First-principles data

We ran r2SCAN+rVV10 shifted to the HSE06 gap on CsRbNbI6 in C2 and found that its principal refractive index at 589 nm (axis nearly normal to the ab plane) is 2.28, its b-axis refractive index at 589 nm is 2.69 and its RI at 589 nm (vibration direction 4° from a) is 2.75. We ran r2SCAN+U+rVV10 shifted to the HSE06 gap on caesium manganese chloride in R-3m and found that its n(E ⊥ c) at 589 nm is 1.77 and its n_c(589 nm) is 1.78. Experimentally, CsMnCl3 (R-3m) has a refractive index of 1.693 (I, at 629 nm, in the basal plane) and a refractive index of 1.7186 (I, at 643.3 nm, along c). We ran r2SCAN+rVV10 shifted to the HSE06 gap on As2TeSeI2 in Pm and found that its n at 589 nm along the indicatrix axis 19° from the crystallographic c axis is 3.95, its RI at 589 nm (vibration direction 18° from a) is 4.83 and its b-axis refractive index at 589 nm is 6.41. When C32H24N2O8Rh2 in C2/m is calculated with r2SCAN+rVV10 shifted to the HSE06 gap, the n at 589 nm along the indicatrix axis 17° from the crystallographic c axis is 1.69, the RI at 589 nm (vibration direction 53° from a) is 1.77 and the b-axis refractive index at 589 nm is 2.11.